compound; system; functional; remark; quadrupole coupling C_Q of ¹⁷O [MHz]; field-gradient asymmetry η
amorphous In-Ga oxide (In:Ga = 1:1); O atom (bonded to 1 In and 3 Ga at 1.88 to 2.25 Å), defect-free, quenched sample 6; r2SCAN meta-GGA; "such values missed their lab check; a learned potential made the glass"; 2.82; 0.53